First-principles data

Q: What does DFT-r2SCAN give for the (100) surface of MoGaAs in I4mm (6.6 Å film)?
A: The density of states within about 0.2 eV of the Fermi level is 0.701 states/eV per atom.

Q: What does DFT-PBEsol give for Mo6AlPt in Pm-3?
A: The density of states within about 0.4 eV of the Fermi level is 0.648 states/eV per atom, the shear modulus (Hill average) is 129.0 GPa, the Young's modulus (Hill average) is 333.4 GPa, the highest zone-centre vibration of the computed cell is 336.5 cm⁻¹, the energy of mixing from Mo3Al and Mo3Pt in the Pm-3n structure is -7.680 meV/atom and the Poisson's ratio (Hill average) is 0.292.

Q: What does DFT-r2SCAN give for a (11-20)-oriented surface of Ta2CS in R-3m (film 11.3 angstroms in thickness)?
A: The surface energy is 2.14 J/m².

Task: estimate the TASK result for KCu2VSe4 in Ama2.
Answer: theoretical widest gap near the Fermi level 1.138 eV and theoretical gap between filled and empty levels 1.138 eV

Q: What does DFT-r2SCAN give for the neutral point defect Va_O (next to 4 Mg and 2 Zn) in ordered Mg0.75Zn0.25O in Pm-3m (vs. pure elements, 32 atoms/cell)?
A: The defect formation energy is 6.21 eV.

Q: What does PET-OMat-S (machine-learned potential) give for SnSi2CGe2 in P3m1?
A: The lowest optical phonon at the zone centre (negative if imaginary) is 63.90 cm⁻¹.

Task: estimate the MACE-MPA-0 (machine-learned potential) result for Li5CuNb2S8 in P1 (close pair).
Answer: interaction energy of the pair (negative for attraction) 0.002 eV

Task: estimate the DFT (LDA) result for a (100)-oriented surface of ordered Ga0.5Al0.5N in Pmn21 (film 4.7 angstroms in thickness).
Answer: ionization potential 5.76 eV

Q: What does MACE-MPA-0 (machine-learned potential) give for MgZnCdO3 in Cm?
A: The volume is 13.7 Å³ per atom.

Q: What does DFT-PBE give for a neutral Al vacancy in AlAs in I-4m2 (under +1.5% of biaxial strain in the (001) plane, 32-atom cell) (remark: doubtful: the moment doesn't fit the electron count, so bands are partly filled on this k-mesh)?
A: The theoretical widest gap near the Fermi level is 1.042 eV and the theoretical gap between filled and empty levels is 0.000 eV.
Experiment gives undoped AlAs (F-43m) a band gap of 2.16 eV (298 K).

Task: estimate the DFT-PBEsol result for the neutral point defect Va_O (next to 1 Cu) in Cu2InAlO4 in R-3m (simulation box of 32 atoms).
Answer: largest shift of a host atom 0.236 Å

Task: estimate the PET-OMAD-S (machine-learned potential) result for Cd4S2TeSe in Pm.
Answer: transverse speed of sound in a polycrystal 1.716 km/s and elastic Debye temperature 190.2 K